Calculations on ScSnIO$_6$ (space group P312, trigonal) with DFT (PBEsol) yield a calculated band gap of 0.91 eV.

With HSE06 hybrid DFT, we obtain for Hf$_2$NSe (space group P6$_3$/mmc, hexagonal) a calculated band gap of 0.00 eV.